Calculated properties

With AM05, we obtain for As_{Ga}⁰ in CuAu-ordered Ga₂PAs (space group P4̄m2) (32-atom cell, chemical potentials of the pure elements) (remark: doubtful: it includes the strain energy of another functional's geometry) a formation energy of 2.26 eV.
Calculations on Hᵢ⁰ in Cs₂AgYBr₆ (space group Fm3̄m) (30-atom cell, chemical potentials of the pure elements) with MACE-MPA-0 (machine-learned potential) yield a formation energy of 2.40 eV.
With PBEsol, we obtain for Vac_{Si}⁰ (next to 5 Si, 3 Ta and 2 W) in TaWSi₄ (space group Cmmm) (36-atom cell, chemical potentials of the pure elements) a formation energy of 3.33 eV.
Calculations on Vac_{K}⁰ in potassium hexafluorobismuthate(V) (space group Ia3̄) (32-atom cell, chemical potentials of the pure elements) with PET-OMat-S (machine-learned potential) yield a formation energy of 7.18 eV.
Calculations on Ge_{Sn}⁰ in SnGeO₄ (space group Cmmm) (24-atom cell, chemical potentials of the pure elements) with PBEsol yield a formation energy of 0.09 eV.
Calculations on Vac_{Ta}⁰ (site 2 of 2) in TiTaNbO₆ (space group C2/m) (36-atom cell, chemical potentials of the pure elements) with PBEsol yield a formation energy of 2.50 eV.
Calculations on S_{Hf}⁰ (next to 6 Se) in Hf₂SSe₃ (space group P3m1) (24-atom cell, chemical potentials of the pure elements) with PET-OMat-S (machine-learned potential) (remark: doubtful: it includes the strain energy of another functional's geometry) yield a formation energy of 5.55 eV.
Calculations on Si_{Ge}⁰ (site 1 of 2) in SnGe₂SiO₈ (space group P2) (24-atom cell, chemical potentials of the pure elements) with PBE+D3(BJ) (remark: doubtful: it includes the strain energy of another functional's geometry) yield a formation energy of -2.89 eV.